DFT results

At the r2SCAN level, a Cs atom occupying a Ba lattice site in K2NiF4-type Ba2ZrO4 (1 in every 10 substituted) (remark: doubtful) shows a total spin moment m_s of the cell of 1 μB. According to HISS, Al substituting for Ni in K2PdNiH6 (space group P-3m1) (1 in 6) (remark: doubtful) has a total spin moment m_s of the cell of 1 μB and a highest spin moment of any atom of 0.378 μB. At the rVV10 level, the neutral Y vacancy in Y2CI2 (space group P-3m1, No. 164) (calculated in a cell of 45 atoms) (remark: doubtful: the moment doesn't fit the electron count, so bands are partly filled on this k-mesh) shows a total spin moment m_s of the cell of 2 μB and a highest spin moment of any atom of 0.399 μB. According to r²SCAN+rVV10, a neutral K vacancy in RbKMnF6 (space group F-43m) (36-atom cell) has a total spin moment m_s of the cell of 11 μB and a highest spin moment of any atom of 2.392 μB.